DFT results

BLYP gives LaAu4Zn (F-43m) (in the unit cell of LaPt4Zn) a mean density of states in a window of roughly ±0.2 eV centred on E_F of 0.514 states/eV per atom.
HSE06 gives zinc blende cobalt mononitride (ε_[110] = -1.5%, uniaxial) a mean density of states in a window of roughly ±0.2 eV centred on E_F of 0.589 states/eV per atom, a mean carrier speed at the Fermi energy of 5.803 10⁵ m/s, a total energy per atom referenced to zero strain of -0.623 meV/atom and a longitudinal stress in uniaxial tension (+) or compression (−) of 0.422 GPa.
AM05 predicts that CoNi3Al2 (P2/m) has a mean density of states in a window of roughly ±0.2 eV centred on E_F of 0.910 states/eV per atom, a degree of spin polarisation around E_F of -39.97 % and a maximum atom-resolved spin moment of 1.390 μ_B.
r2SCAN gives MoCoRh5Pb (Pmmm) (on the lattice of MoCoRh5Ga) a mean density of states in a window of roughly ±0.2 eV centred on E_F of 0.641 states/eV per atom.
PBEsol predicts that Ti3N (P6322) (remark: doubtful: the average over energy may be far from the value at the Fermi level itself, and can even change the other way) has a mean density of states in a window of roughly ±0.2 eV centred on E_F of 0.580 states/eV per atom.
r2SCAN+SOC predicts that Zr2PdSb3 (P-4m2) has a mean density of states in a window of roughly ±0.2 eV centred on E_F of 0.460 states/eV per atom.
LDA predicts that TaWSi2 (Pm) (in the unit cell of TaWAl2) has a mean density of states in a window of roughly ±0.2 eV centred on E_F of 0.601 states/eV per atom and a mean carrier speed at the Fermi energy of 3.630 10⁵ m/s.
PBEsol predicts that AgCu8 (I4/mmm) (+2.4% (001) biaxial strain) (remark: doubtful: the k-mesh, or the interpolation on it, may be too coarse) has a mean density of states in a window of roughly ±0.2 eV centred on E_F of 0.298 states/eV per atom.